Within B2GP-PLYP-D3(BJ)//ωB97X-D3(BJ), the gas-phase dissociative electron attachment e⁻ + PdMe2(PMe3) → PdMe2⁻ + PMe3 (remark: not checked against measurements) is found to have a 0 K thermochemical threshold energy of 0.89 eV.
the gas-phase dissociative ionization e⁻ + SbH(iPr)2 → SbH(iPr) + iPr⁺ + 2 e⁻ was studied in CCSD(T)//ωB97X-D3(BJ) (remark: not checked against measurements), where its 0 K thermochemical threshold energy equals 9.63 eV.
Within B2GP-PLYP-D3(BJ)//ωB97X-D3(BJ), the gas-phase dissociative ionization e⁻ + LaH(iPr)2 → La(iPr)2⁺ + H + 2 e⁻ (remark: not checked against measurements) is found to have a 0 K thermochemical threshold energy of 7.23 eV.
the tert-butyl-cation-forming dissociative ionization of gas-phase Nb(tBu)Cl4, e⁻ + Nb(tBu)Cl4 → NbCl4 + [C(CH3)3]⁺ + 2 e⁻ was studied in B2GP-PLYP-D3(BJ)//ωB97X-D3(BJ) (remark: not checked against measurements), where its 0 K thermochemical threshold energy equals 8.11 eV.
the gas-phase dissociative electron attachment e⁻ + CoH(chd) → Co(chd) + H⁻ (chd: 1,3-cyclohexadiene) was studied in CCSD(T)//ωB97X-D3(BJ) (remark: not checked against measurements; spin-contaminated; a ground state's spin is unsure), where its 0 K thermochemical threshold energy equals 2.42 eV.
Within PBE0-D3(BJ)//ωB97X-D3(BJ), the gas-phase dissociative ionization e⁻ + Ru(CO)2(tBu-dad) → Ru(CO)2 + tBu-dad⁺ + 2 e⁻ (tBu-dad: 1,4-di-tert-butyl-1,4-diazabutadiene) (remark: not checked against measurements; a ground state's spin is unsure) is found to have a 0 K thermochemical threshold energy of 11.09 eV.
Within ωB97M-V//ωB97X-D3(BJ), the gas-phase ion-pair formation e⁻ + Sb(NMe2) → Sb⁻ + NMe2⁺ (rearranged) + e⁻ (remark: not checked against measurements; a ground state's spin is unsure) is found to have a 0 K thermochemical threshold energy of 6.56 eV.
the gas-phase dissociative ionization e⁻ + W(CO)4(thf) → W(CO)3(thf)⁺ + CO + 2 e⁻ (thf: tetrahydrofuran) was studied in r2SCAN-D4//ωB97X-D3(BJ) (remark: not checked against measurements), where its 0 K thermochemical threshold energy equals 9.03 eV.